DFT results

* Na3KC4N4 (space group Fmm2): RPA@r2SCAN (remark: doubtful: the cell and its end members may not have kept one structure) mixing enthalpy with respect to Pmmn NaCN and Pmmn KCN 10.77 meV per atom